compound & space group & system & theory & remark & result \\
\hline
chalcopyrite ZnSnSb$_2$ & - & (110) surface, t$_{film}$ = 9.0 Å & r²SCAN & - & electron affinity 4.5 eV \\
spinel Co$_3$O$_4$ & - & neutral $\mathrm{V_{Co}}$ center (4-fold site), 28-atom simulation cell, O-rich chemical potentials & GGA-PBEsol & not the ground state & formation energy -1.3 eV \\
Sn$_2$Ge$_5$C & Pm & - & AM05 & - & density of states within about 0.4 eV of the Fermi level 0.238 states/eV per atom \\
PdTe2 & Pa-3 & (111) surface, 11.4 Å film & r²SCAN & - & surface energy 0.5 J/m2 \\
GaAl2P3 & Imm2 & - & GGA-PBEsol & - & lattice constant a 3.861 Å; lattice constant b 11.59 Å; lattice constant c 5.460 Å; density 2.946 g/cm³; mean distance to the nearest neighbour 2.362 Å; mean distance from Ga to its 4 nearest neighbours 2.360 Å \\
Na3LiI4 & R-3m & - & WC & doubtful: it includes the strain energy of another functional's geometry & formation energy -1.5 eV/atom \\
Mg$_2$SnSiN$_4$ & I$\bar{4}$ & (100) surface, t$_{film}$ = 11.8 Å & GGA-PBE & - & mean distance to the nearest neighbour 1.877 Å; distance between the film's outermost nuclei 11.10 Å; shortest distance between two atoms 1.722 Å \\
D019 Mg$_3$Al & - & - & r²SCAN & - & formation energy 0.0 eV/atom \\
HfSSe & P3m1 & sheet, 1 layer & LDA & - & calculated band gap 0.5 eV \\
Pd & - & (10$\bar{1}$0)-oriented film, roughly 14 Å in thickness, outermost Pd sites occupied by Rh & GGA-PBE & - & density of states within about 0.2 eV of the Fermi level 2.152 states/eV per atom; spin polarisation near the Fermi level -3.27 % \\
In$_5$As$_2$Sb$_3$ & Cm & neutral $\mathrm{V_{In}}$ center (site 4 of 5), 30-atom cell, chemical potentials of the pure elements & SevenNet-l3i5+D3(BJ) (machine-learned potential) & - & formation energy 1.1 eV \\
ZnSiO$_3$ & C2/m & - & GGA-PBEsol & - & calculated smallest direct gap 2.816 eV \\
TiCrBr2Cl4 & - & sheet & GGA-PBEsol & doubtful: the cell and its end members may not have kept one structure & energy of mixing from TiCrCl6 and TiCrBr6 as such sheets 1.793 meV/atom \\
Ti3Mo3Al2C4 & P3m1 & - & AM05 & doubtful: it includes the strain energy of another functional's geometry & formation energy -0.6 eV/atom \\
Ti$_2$Te$_2$P & R$\bar{3}$m & ultrathin sheet, 1 ML & r2SCAN+rVV10 & - & work function 5.0 eV \\
2H-CuAlO$_2$ & P6$_3$/mmc & (11$\bar{2}$0) surface, t$_{film}$ = 5.7 Å & WC & - & electron affinity 3.4 eV \\
B19 MoIr & Pmma & (100) surface, 13.4 Å film & GGA-PBE & - & work function 4.8 eV \\
Mg$_2$Cd$_2$ZnHgTe$_6$ & C2 & $\mathrm{In_{Cd}}$ center (site 2 of 2), 25% In doping & r²SCAN & - & lattice constant a 6.486 Å; lattice constant b 19.40 Å; lattice constant c 6.502 Å; mean distance from the doped site to its 4 nearest neighbours 2.941 Å; change in volume per atom 1.493 % \\
zinc-blende CdSe & F-43m & (110) surface, 4.3 Å film & PET-OMat-S (machine-learned potential) & - & surface energy 0.2 J/m2 \\
Cs$_4$Ag$_3$AuO$_4$ & Fmm2 & - & PBE+D3(BJ) & - & volume 27 Å³/atom \\
SrCaSbI & P4/mmm & (110) surface, t$_{film}$ = 9.9 Å & WC & doubtful: it includes the strain energy of another functional's geometry & surface energy 0.3 J/m2 \\
KNiS$_2$ & C2/c & (001) surface, t$_{film}$ = 10.2 Å & r²SCAN & - & work function 5.0 eV \\
SnSi2Ge3 & Imm2 & - & r²SCAN & - & hole mass (harmonic mean over directions) 0.112 m_e \\
Ca2Si3C & R32 & - & PET-MAD-S 1.6 (machine-learned potential) & - & formation energy -0.2 eV/atom \\